First-principles data

titanium platinum carbide (Ti₃Pt₂C₂) (P3̄m1, #164) was studied in DFT (r2SCAN), where its shear modulus G equals 83 GPa and its elastic modulus equals 221 GPa.
Within DFT (r2SCAN), Mn2Co3As (P-3m1) is found to have a shear modulus G of 100 GPa and an elastic modulus of 258 GPa.
Within DFT (r2SCAN), the Fe-Co compound Fe₇Co₁₁ (Cmmm, #65) is found to have a shear modulus G of 113 GPa and an elastic modulus of 286 GPa.
Within DFT (r2SCAN), the Hf-Nb-Os-Ga compound Hf₂NbOs₄Ga (P4/mmm, #123) is found to have a shear modulus G of 130 GPa and an elastic modulus of 333 GPa.
Within r2SCAN+rVV10, Cd₂Cs₂Te₂S (C2/m, #12) is found to have a shear modulus G of 11 GPa and an elastic modulus of 27 GPa.
Within r2SCAN+rVV10, Fe₂AsP₃ (Pm, #6) is found to have a shear modulus G of 159 GPa and an elastic modulus of 369 GPa.
Within DFT (r2SCAN), AlLiSi₂As₄ (I4̄, #82) is found to have a shear modulus G of 39 GPa and an elastic modulus of 97 GPa.
Ni3In2Sb (P6/mmm) was studied in DFT (r2SCAN), where its shear modulus G equals 48 GPa and its elastic modulus equals 127 GPa.